## NiAgCu4Al2 (R3m, no. 160)
EAM (force field) results
softest optical mode frequency at q = 0 (negative if unstable): 65.06 cm-1

## AuCu2NiSn2 (C2/m)
PBEsol results
softest optical mode frequency at q = 0 (negative if unstable): 29.59 cm-1

## TaNbMo2 (Cmm2, no. 35)
MACE-MPA-0 (machine-learned potential) results
softest optical mode frequency at q = 0 (negative if unstable): 87.89 cm-1

## VPt2SSe5 (Cm)
rVV10 results
softest optical mode frequency at q = 0 (negative if unstable): 52.77 cm-1

## HfTiNi2Si2 (R3m)
MACE-MPA-0 (machine-learned potential) results
softest optical mode frequency at q = 0 (negative if unstable): 118.6 cm-1

## Pd5Zn6 (C2/m, no. 12)
PET-OMat-S (machine-learned potential) results
softest optical mode frequency at q = 0 (negative if unstable): 53.30 cm-1

## K2LiScCl6 (I4/m, no. 87)
PBEsol results
softest optical mode frequency at q = 0 (negative if unstable): 19.31 cm-1

## Co2Pd2Ni3 (Imm2, no. 44)
EAM (force field) results
softest optical mode frequency at q = 0 (negative if unstable): 58.69 cm-1

## ZrTi4Fe5 (P4/mmm, no. 123)
PBEsol results
softest optical mode frequency at q = 0 (negative if unstable): 65.98 cm-1

## VFeGa (I4mm, no. 107)
MACE-MPA-0 (machine-learned potential) results
softest optical mode frequency at q = 0 (negative if unstable): 152.1 cm-1

## Ag2Cu7Al3 (Imm2, no. 44)
PBEsol results
softest optical mode frequency at q = 0 (negative if unstable): 75.52 cm-1

## Ti3CrN4 (R-3m)
r2SCAN results
softest optical mode frequency at q = 0 (negative if unstable): 162.7 cm-1

## CoCuO3 (R-3, no. 148)
r2SCAN results
softest optical mode frequency at q = 0 (negative if unstable): 171.2 cm-1

## Pd2AuCu2 (C2/m, no. 12)
PBEsol results
softest optical mode frequency at q = 0 (negative if unstable): 108.5 cm-1

## Sr2RuCuO6 (I4/m, no. 87)
PBEsol results
softest optical mode frequency at q = 0 (negative if unstable): 113.4 cm-1

## Y5Cu4Ga (P4/mmm, no. 123)
PBEsol results
softest optical mode frequency at q = 0 (negative if unstable): 46.77 cm-1